{"formula": "GdSbO4", "sg": "No. 13", "xc": "optB86b-vdW+U+SOC", "net magnetic moment μ [μB/atom]": 1.16}